First-principles data

Compound; Space group; Functional; Result; experiment
V3B; Cmcm; DFT (PBE); cell volume per atom 11 A^3/atom; -
InSbSe3; Pnma; a fit to the RPA's screening (on r²SCAN's bands); range-separation parameter μ 1.19 Å⁻¹; -
Ra2MnReO6; P-6m2; DFT (r2SCAN); "mass density 9.45 g/cm^3; formation energy ΔEcp relative to the most competing phases 61 meV per atom; E_coh per atom 5.44 eV per atom"; -
Sr3PbH2; Cmcm; r²SCANh; total magnetic moment per atom 0.0 Bohr magnetons per atom; -
double perovskite Ba2MnMoO6; -; PBEsol+DMFT at 600 K, paramagnetic; "largest single-axis instantaneous local moment from dynamical mean-field theory 4.81 Bohr magnetons; maximum persistent local magnetic moment along one axis in the paramagnetic state (DMFT) 4.8 Bohr magnetons; Eg (DMFT, paramagnetic) 1.9 eV"; -
Te; I4/mmm; DFT (PBE); "mass density 6.51 g/cm^3; formation energy ΔEcp relative to the most competing phases 67 meV per atom; E_coh per atom 2.35 eV per atom; DOS at EF 0.60 per eV per atom"; "Te (P3121): cohesive energy = 46 kcal/mol (0 K); Te (hexagonal-rhombohedral, P3121): density = 6.25 g/cm³"
LaPd5; P6/mmm; DFT (PBE); ΔHf -0.6 eV per atom; -
LiLuS2; P-3m1; hybrid DFT (HSE06); calculated direct gap Eg^dir 3.71 eV; -